DFT-r2SCAN predicts that Ga3Co (P42/mnm) (uniaxial strain ε = -1% along [001]) (remark: doubtful: the average over energy may be far from the value at the Fermi level itself, and can even change the other way) has a density of states within about 0.4 eV of the Fermi level of 0.302 states/eV per atom.
DFT-PBE gives AlV4C3 (P63/mmc) (at the lattice parameters of V4InC3) a density of states within about 0.4 eV of the Fermi level of 0.464 states/eV per atom.
DFT-r2SCAN gives NiCoVSi3 (R3m) (uniaxial strain ε = +3.6% along [0001]) a density of states within about 0.4 eV of the Fermi level of 0.469 states/eV per atom, an energy relative to the unstrained cell of 14.18 meV/atom and a uniaxial stress, positive in tension of 9.454 GPa.
DFT-r2SCAN predicts that GaIn6Sb7 (R3m) (biaxial ε∥ = +0.8%, (0001) plane) (remark: doubtful) has a density of states within about 0.4 eV of the Fermi level of 0.035 states/eV per atom.
optB88-vdW predicts that HfZr3Si4 (Pmmn) (on the lattice of HfTi3Si4) has a density of states within about 0.4 eV of the Fermi level of 0.423 states/eV per atom.
DFT (LDA) gives Mo3TaS4Se4 (P3m1) (biaxial ε∥ = +2%, (0001) plane) a density of states within about 0.4 eV of the Fermi level of 0.217 states/eV per atom.
RPBE gives Al8C3Si3 (Cm) (+2% (001) biaxial strain, out-of-plane dimension fixed) a density of states within about 0.4 eV of the Fermi level of 0.190 states/eV per atom.
rev-vdW-DF2 gives Sn2CuAu (Imm2) (biaxial ε∥ = +1%, (010) plane) a density of states within about 0.4 eV of the Fermi level of 0.351 states/eV per atom.